| Compound | Symmetry | Case | Theory | Remark | Result |
|---|---|---|---|---|---|
| monoclinic HfO2 | P21/c | nearest-neighbor Mg_Hf–H_i pair, net spin 1 μB at charge -2 and 0 μB at charge -3, in a metastable form at charge -2 | DD-r²SCAN | one charge is never the lowest (negative U); the pair isn't bound at some charges; such values missed their lab check | E_abs for electron photoemission to the conduction band from q = -3 (vertical) 4.77 eV |
| OH-terminated α-cristobalite SiO2(101), 4.9 single SiOH/nm² | - | reaction O-WCl4* + Si2H6 → O-WHCl3* + SiH2(SiH3)Cl (ligand swap with a co-reactant; following O-H* + WCl5 → O-WCl4* + HCl; the grafted W is bonded to one O and one OH of the surface), 1.63 nm² cell | r²SCAN+rVV10 | the reference surface relaxed to a lower form | zero-point energy correction to the activation energy from the adsorbed state -0.02 eV; zero-point vibrational contribution to the energy of the activated complex, relative to the separated reactants 0.01 eV; change in zero-point energy on adsorption, before reaction 0.03 eV; zero-point energy correction to the reaction energy from the separated reactants to the separated products -0.01 eV |
| a bilayer of GaSe-type Ga2SSe (S-Ga-Ga-Se from the bottom) on GaSe midway between AbbA BaaB and AbbA CbbC stacking | - | sites lettered from the bottom, anions in capitals, strained to a common lattice | optB86b-vdW | not checked against measurements; sensitive to the choice of valence shells | energy relative to AbbA BaaB stacking 12.92 meV per unit cell; spacing of the atomic planes bounding the van der Waals gap 3.282 Å |
| amorphous In-Ga-O with In:Ga = 1:1 | - | Ga atom (neighbours O at 1.86, 1.90, 1.99 and 2.11 Å; nearest metal Ga at 2.92 Å; 1.92 Å from the defect) with the most spin in its sphere at an O vacancy with one H 3.1 Å away (charge 0; as H on metal; the missing O was bonded to 1 In and 2 Ga; the metals nearest to the vacant site are Ga at 1.9 Å, Ga at 2.2 Å, In at 2.2 Å, Ga at 2.6 Å and Ga at 3.5 Å) | LAK on r²SCAN geometries | not checked against measurements; a learned potential made the glass; it may ionize in a larger cell; the isotropic part lacks core polarization; this form is never the stable one in HSE06 | isotropic hyperfine parameter for ⁶⁹Ga 1961 MHz; ⁶⁹Ga hyperfine tensor eigenvalue closest to zero 1899 MHz; principal ⁶⁹Ga hyperfine coupling constant of intermediate magnitude 1903 MHz; ⁶⁹Ga hyperfine tensor eigenvalue of greatest magnitude 2080 MHz |